Task: estimate the PBEsol on rescaled r²SCAN geometries result for the bound vacancy–iodine pair in palladium (Pd) (space group Fm-3m) (exposed to I2 gas at 1 bar, equilibrium vacancy population, compound formation suppressed) (remark: not checked against measurements; run without spin, though r2SCAN would give the crystal moments).
Answer: log10 of the iodine solubility (atoms per host atom) at 100 °C -6.9, log10 of the iodine solubility (atoms per host atom) at 400 °C -5.7 and log10 of the iodine solubility (atoms per host atom) at 800 °C -5.1